We ran PBEsol on Ge4PdPt3 [Pm] and found that its formation energy from the elements is -0.52 eV/atom.